Compound & System & Functional & Remark & Result \\
\hline
In-Ga-Zn oxide (amorphous, 10:1:1 metal atomic ratio) & O atom (bonded to 3 In; 3.86 Å from the defect) at interstitial H (charge -1; as a hydroxyl; nearest metals In at 2.6 Å, Ga at 2.6 Å, Ga at 2.8 Å, In at 2.8 Å and In at 3.1 Å) & r²SCAN & not checked against measurements; a learned potential made the glass; it may ionize in a larger cell; metals trap two of the electrons, and in HSE06 such forms are almost never as stable as charge +1; includes a lasting rearrangement of the glass; without the cell's charged background, about 0.2 eV higher per unit of positive charge; with the core hole its sign may differ & initial-state ΔBE(O 1s) vs. the O mean in the defect-free film -0.17 eV; O 1s binding energy shift in the initial-state approximation, relative to the same atom without the defect -0.05 eV \\
In-Ga-Zn oxide (amorphous, 4:2:3 metal atomic ratio) & O atom (bonded to 2 In and 1 Ga; to 2 In, 1 Ga and 1 Zn without the defect; 3.98 Å from the defect) at interstitial H (charge +1; as a hydroxyl; nearest metals Zn at 2.5 Å, In at 2.6 Å, In at 2.9 Å, In at 3.1 Å and Ga at 3.2 Å) & r²SCAN & not checked against measurements; a learned potential made the glass; without the cell's charged background, about 0.2 eV higher per unit of positive charge; with the core hole its sign may differ & initial-state ΔBE(O 1s) vs. the O mean in the defect-free film 0.18 eV; O 1s binding energy shift in the initial-state approximation, relative to the same atom without the defect -0.01 eV \\
In-Ga-Zn oxide (amorphous, 4:1:1 metal atomic ratio) & O atom (bonded to 3 In and 1 Ga; 2.65 Å from the defect) at an O vacancy holding one H (charge -1; as H on metal; the missing O was bonded to 3 In and 1 Zn; nearest metals Ga at 1.7 Å, In at 1.7 Å, In at 2.5 Å, In at 2.9 Å and Zn at 3.2 Å) & r²SCAN & not checked against measurements; a learned potential made the glass; metals trap two of the electrons, and in HSE06 such forms are almost never as stable as charge +1; without the cell's charged background, about 0.2 eV higher per unit of positive charge; with the core hole its sign may differ & initial-state ΔBE(O 1s) vs. the O mean in the defect-free film 0.10 eV; O 1s binding energy shift in the initial-state approximation, relative to the same atom without the defect -0.08 eV \\
In-Ga-Zn oxide (amorphous, 2:1:1 metal atomic ratio) & O atom (bonded to 3 Ga and 1 Zn; to 2 Ga and 1 Zn without the defect; 2.69 Å from the defect) at an O vacancy holding two H (charge +2; as one H on metal and a hydroxyl; the missing O was bonded to 1 In, 1 Ga and 2 Zn; nearest metals In at 1.8 Å, Zn at 2.0 Å, Zn at 2.2 Å, Ga at 2.4 Å and Zn at 3.6 Å) & r²SCAN & not checked against measurements; a learned potential made the glass; without the cell's charged background, about 0.2 eV higher per unit of positive charge; with the core hole its sign may differ & initial-state ΔBE(O 1s) vs. the O mean in the defect-free film 0.32 eV; O 1s binding energy shift in the initial-state approximation, relative to the same atom without the defect -0.26 eV \\
amorphous indium gallium oxide with an atomic In:Ga ratio of 3:1 & O atom (bonded to 3 In; 2.93 Å from the defect) at an O vacancy holding one H (charge +1; as H on metal; the missing O was bonded to 4 In; nearest metals In at 2.0 Å, In at 2.4 Å, In at 2.5 Å, In at 2.6 Å and In at 3.2 Å) & r²SCAN & not checked against measurements; a learned potential made the glass; without the cell's charged background, about 0.2 eV higher per unit of positive charge; with the core hole its sign may differ & initial-state ΔBE(O 1s) vs. the O mean in the defect-free film -0.25 eV; O 1s binding energy shift in the initial-state approximation, relative to the same atom without the defect 0.02 eV \\
low-density amorphous structure of InGaZnO$_{4}$ at 5.24 grams per cubic centimetre & O atom (bonded to 1 In, 1 Ga and 1 Zn; 3.18 Å from the defect) at an O vacancy holding one H (charge +1; as H on metal; the missing O was bonded to 2 In and 1 Ga; nearest metals Ga at 1.8 Å, In at 2.3 Å, In at 2.4 Å, Ga at 3.3 Å and In at 3.4 Å) & r²SCAN & not checked against measurements; a learned potential made the glass; without the cell's charged background, about 0.2 eV higher per unit of positive charge; with the core hole its sign may differ & initial-state ΔBE(O 1s) vs. the O mean in the defect-free film 0.30 eV; O 1s binding energy shift in the initial-state approximation, relative to the same atom without the defect 0.43 eV \\
amorphous indium zinc oxide with an atomic In:Zn ratio of 1:3 & O atom (bonded to 2 In and 2 Zn; 2.87 Å from the defect) at interstitial H (charge -1; as a hydroxyl; nearest metals Zn at 2.6 Å, In at 2.7 Å, In at 2.8 Å, Zn at 2.9 Å and Zn at 2.9 Å) & r²SCAN & not checked against measurements; a learned potential made the glass; it may ionize in a larger cell; metals trap two of the electrons, and in HSE06 such forms are almost never as stable as charge +1; without the cell's charged background, about 0.2 eV higher per unit of positive charge; with the core hole its sign may differ & initial-state ΔBE(O 1s) vs. the O mean in the defect-free film -0.11 eV; O 1s binding energy shift in the initial-state approximation, relative to the same atom without the defect -0.02 eV \\
amorphous In-Ga-Zn oxide (In:Ga:Zn = 3:2:1) & O atom (bonded to 1 In and 2 Ga; 2.97 Å from the defect) at interstitial H (charge +1; as a hydroxyl; nearest metals Ga at 2.4 Å, Ga at 2.7 Å, In at 2.8 Å, Ga at 3.1 Å and Ga at 3.4 Å) & r²SCAN & not checked against measurements; a learned potential made the glass; without the cell's charged background, about 0.2 eV higher per unit of positive charge; with the core hole its sign may differ & initial-state ΔBE(O 1s) vs. the O mean in the defect-free film 0.98 eV; O 1s binding energy shift in the initial-state approximation, relative to the same atom without the defect 0.04 eV \\
amorphous indium zinc oxide with an atomic In:Zn ratio of 1:5 & O atom (bonded to 1 In and 3 Zn; 3.48 Å from the defect) at an O vacancy holding one H (charge -1; as H on metal; the missing O was bonded to 4 Zn; nearest metals Zn at 1.8 Å, Zn at 1.9 Å, Zn at 2.2 Å, Zn at 2.8 Å and Zn at 3.4 Å) & r²SCAN & not checked against measurements; a learned potential made the glass; it may ionize in a larger cell; metals trap two of the electrons, and in HSE06 such forms are almost never as stable as charge +1; without the cell's charged background, about 0.2 eV higher per unit of positive charge; with the core hole its sign may differ & initial-state ΔBE(O 1s) vs. the O mean in the defect-free film 0.25 eV; O 1s binding energy shift in the initial-state approximation, relative to the same atom without the defect 0.05 eV \\
In-Ga-Zn oxide (amorphous, 3:1:1 metal atomic ratio) & O atom (bonded to 3 In; 2.75 Å from the defect) at interstitial H (charge -1; as H on metal; nearest metals In at 1.8 Å, In at 2.2 Å, Ga at 2.6 Å, In at 2.8 Å and In at 3.4 Å) & r²SCAN & not checked against measurements; a learned potential made the glass; usually not the lowest form at this charge; includes a lasting rearrangement of the glass; without the cell's charged background, about 0.2 eV higher per unit of positive charge; with the core hole its sign may differ & initial-state ΔBE(O 1s) vs. the O mean in the defect-free film -0.57 eV; O 1s binding energy shift in the initial-state approximation, relative to the same atom without the defect -0.04 eV \\
amorphous In-Ga-Zn oxide (In:Ga:Zn = 5:1:6) & O atom (neighbours Zn at 1.93 Å (which has 4 O), Zn at 1.96 Å (4 O), In at 2.09 Å (6 O)), defect-free, quenched sample 3 & r²SCAN & not checked against measurements; a learned potential made the glass & initial-state ΔBE(O 1s) vs. the O mean in the defect-free film -0.67 eV \\
In-Ga-Zn oxide (amorphous, 1:1:4 metal atomic ratio) & O atom (bonded to 1 In, 1 Ga and 1 Zn; to 2 In, 1 Ga and 1 Zn without the defect; 3.82 Å from the defect) at interstitial H (charge -1; as H on metal; nearest metals Zn at 1.7 Å, In at 1.8 Å, Zn at 2.6 Å, Ga at 3.2 Å and Zn at 3.2 Å) & r²SCAN & not checked against measurements; a learned potential made the glass; usually not the lowest form at this charge; without the cell's charged background, about 0.2 eV higher per unit of positive charge; with the core hole its sign may differ & initial-state ΔBE(O 1s) vs. the O mean in the defect-free film 0.18 eV; O 1s binding energy shift in the initial-state approximation, relative to the same atom without the defect -0.43 eV \\
amorphous In-Ga-Zn oxide (In:Ga:Zn = 2:3:1) & O atom (bonded to 1 In and 2 Ga; 2.69 Å from the defect) at interstitial H (charge -1; as a hydroxyl; nearest metals Ga at 2.5 Å, In at 2.5 Å, Ga at 2.6 Å, Ga at 3.0 Å and Ga at 3.0 Å) & r²SCAN & not checked against measurements; a learned potential made the glass; it may ionize in a larger cell; metals trap two of the electrons, and in HSE06 such forms are almost never as stable as charge +1; without the cell's charged background, about 0.2 eV higher per unit of positive charge; with the core hole its sign may differ & initial-state ΔBE(O 1s) vs. the O mean in the defect-free film -0.10 eV; O 1s binding energy shift in the initial-state approximation, relative to the same atom without the defect -0.15 eV \\
amorphous In-Ga-Zn oxide (In:Ga:Zn = 1:2:1) & O atom (bonded to 2 In and 1 Ga; 3.17 Å from the defect) at interstitial H (charge -1; as a hydroxyl; nearest metals Ga at 2.4 Å, In at 2.5 Å, Ga at 3.0 Å, In at 3.3 Å and Ga at 3.3 Å) & r²SCAN & not checked against measurements; a learned potential made the glass; metals trap two of the electrons, and in HSE06 such forms are almost never as stable as charge +1; includes a lasting rearrangement of the glass; without the cell's charged background, about 0.2 eV higher per unit of positive charge; with the core hole its sign may differ & initial-state ΔBE(O 1s) vs. the O mean in the defect-free film -0.22 eV; O 1s binding energy shift in the initial-state approximation, relative to the same atom without the defect -0.20 eV \\
In-Ga-Zn oxide (amorphous, 2:2:1 metal atomic ratio) & O atom (bonded to 2 Ga and 1 Zn; 2.70 Å from the defect) at interstitial H (charge -1; as a hydroxyl; nearest metals Zn at 2.4 Å, Ga at 2.5 Å, In at 2.5 Å, In at 3.0 Å and Ga at 3.2 Å) & r²SCAN & not checked against measurements; a learned potential made the glass; it may ionize in a larger cell; metals trap two of the electrons, and in HSE06 such forms are almost never as stable as charge +1; without the cell's charged background, about 0.2 eV higher per unit of positive charge; with the core hole its sign may differ & initial-state ΔBE(O 1s) vs. the O mean in the defect-free film -0.21 eV; O 1s binding energy shift in the initial-state approximation, relative to the same atom without the defect -0.25 eV \\
amorphous gallium zinc oxide with an atomic Ga:Zn ratio of 5:1 & O atom (bonded to 3 Ga; 2.95 Å from the defect) at an O vacancy holding one H (charge -1; as H on metal; the missing O was bonded to 3 Ga; nearest metals Ga at 1.5 Å, Ga at 1.7 Å, Ga at 2.1 Å, Ga at 3.2 Å and Ga at 3.4 Å) & r²SCAN & not checked against measurements; a learned potential made the glass; metals trap two of the electrons, and in HSE06 such forms are almost never as stable as charge +1; without the cell's charged background, about 0.2 eV higher per unit of positive charge; with the core hole its sign may differ & initial-state ΔBE(O 1s) vs. the O mean in the defect-free film 0.18 eV; O 1s binding energy shift in the initial-state approximation, relative to the same atom without the defect 0.32 eV \\
In-Ga-Zn oxide (amorphous, 3:1:2 metal atomic ratio) & O atom (bonded to 2 In, 1 Ga and 1 Zn; 3.03 Å from the defect) at an O vacancy holding two H (charge +2; as one H on metal and a hydroxyl; the missing O was bonded to 1 In, 1 Ga and 2 Zn; nearest metals Zn at 1.7 Å, Ga at 2.0 Å, Zn at 2.1 Å, In at 3.0 Å and Ga at 3.4 Å) & r²SCAN & not checked against measurements; a learned potential made the glass; includes a lasting rearrangement of the glass; without the cell's charged background, about 0.2 eV higher per unit of positive charge; with the core hole its sign may differ & initial-state ΔBE(O 1s) vs. the O mean in the defect-free film 0.01 eV; O 1s binding energy shift in the initial-state approximation, relative to the same atom without the defect -0.30 eV \\
amorphous gallium zinc oxide with an atomic Ga:Zn ratio of 1:2 & O atom (bonded to 2 Ga and 2 Zn; 3.47 Å from the defect) at an O vacancy (charge 0; the missing O was bonded to 1 Ga and 3 Zn; nearest metals Zn at 1.5 Å, Ga at 1.7 Å, Zn at 2.0 Å, Zn at 3.1 Å and Zn at 3.2 Å) & r²SCAN & not checked against measurements; a learned potential made the glass; with the core hole its sign may differ & initial-state ΔBE(O 1s) vs. the O mean in the defect-free film -0.02 eV; O 1s binding energy shift in the initial-state approximation, relative to the same atom without the defect -0.03 eV \\
In-Ga-Zn oxide (amorphous, 1:3:6 metal atomic ratio) & O atom (bonded to 3 Zn; 2.89 Å from the defect) at an O vacancy (charge 0; the missing O was bonded to 1 Ga and 3 Zn; nearest metals Zn at 1.5 Å, Ga at 1.5 Å, Zn at 2.0 Å, Zn at 2.3 Å and Zn at 3.4 Å) & r²SCAN & not checked against measurements; a learned potential made the glass; with the core hole its sign may differ & initial-state ΔBE(O 1s) vs. the O mean in the defect-free film -0.39 eV; O 1s binding energy shift in the initial-state approximation, relative to the same atom without the defect -0.06 eV \\
am-In$_{2}$O$_{3}$ & O atom (bonded to 4 In; 3.54 Å from the defect) at interstitial H (charge +1; as a hydroxyl; nearest metals In at 2.4 Å, In at 2.4 Å, In at 2.8 Å, In at 2.9 Å and In at 3.3 Å) & r²SCAN & not checked against measurements; a learned potential made the glass; without the cell's charged background, about 0.2 eV higher per unit of positive charge; with the core hole its sign may differ & initial-state ΔBE(O 1s) vs. the O mean in the defect-free film -0.18 eV; O 1s binding energy shift in the initial-state approximation, relative to the same atom without the defect -0.01 eV \\
amorphous In-Ga-Zn oxide (In:Ga:Zn = 1:3:2) & O atom (bonded to 2 Ga and 1 Zn; 2.56 Å from the defect) at an O vacancy holding one H (charge -1; as H on metal; the missing O was bonded to 1 Ga and 3 Zn; nearest metals Ga at 1.6 Å, Zn at 1.6 Å, Ga at 2.0 Å, Ga at 3.2 Å and Ga at 3.3 Å) & r²SCAN & not checked against measurements; a learned potential made the glass; it may ionize in a larger cell; metals trap two of the electrons, and in HSE06 such forms are almost never as stable as charge +1; without the cell's charged background, about 0.2 eV higher per unit of positive charge; with the core hole its sign may differ & initial-state ΔBE(O 1s) vs. the O mean in the defect-free film -0.23 eV; O 1s binding energy shift in the initial-state approximation, relative to the same atom without the defect -0.32 eV \\
amorphous indium gallium oxide with an atomic In:Ga ratio of 1:2 & O atom (bonded to 1 In and 2 Ga; 2.15 Å from the defect) at an O vacancy (charge +2; the missing O was bonded to 2 In and 2 Ga; nearest metals In at 2.1 Å, Ga at 2.4 Å, Ga at 2.5 Å, In at 2.5 Å and Ga at 3.6 Å) & r²SCAN & not checked against measurements; a learned potential made the glass; without the cell's charged background, about 0.2 eV higher per unit of positive charge; with the core hole its sign may differ & initial-state ΔBE(O 1s) vs. the O mean in the defect-free film 0.15 eV; O 1s binding energy shift in the initial-state approximation, relative to the same atom without the defect 0.44 eV \\
am-Ga$_{2}$O$_{3}$ & O atom (bonded to 3 Ga; 3.17 Å from the defect) at an O vacancy (charge 0; the missing O was bonded to 4 Ga; nearest metals Ga at 1.5 Å, Ga at 1.8 Å, Ga at 2.3 Å, Ga at 2.3 Å and Ga at 3.4 Å) & r²SCAN & not checked against measurements; a learned potential made the glass; with the core hole its sign may differ & initial-state ΔBE(O 1s) vs. the O mean in the defect-free film -0.16 eV; O 1s binding energy shift in the initial-state approximation, relative to the same atom without the defect -0.06 eV \\
amorphous gallium zinc oxide with an atomic Ga:Zn ratio of 2:1 & O atom (bonded to 3 Zn; 2.79 Å from the defect) at an O vacancy (charge 0; the missing O was bonded to 1 Ga and 2 Zn; nearest metals Zn at 1.3 Å, Ga at 1.8 Å, Zn at 2.8 Å, Ga at 3.0 Å and Zn at 3.1 Å) & r²SCAN & not checked against measurements; a learned potential made the glass; includes a lasting rearrangement of the glass; with the core hole its sign may differ & initial-state ΔBE(O 1s) vs. the O mean in the defect-free film -0.62 eV; O 1s binding energy shift in the initial-state approximation, relative to the same atom without the defect 0.61 eV \\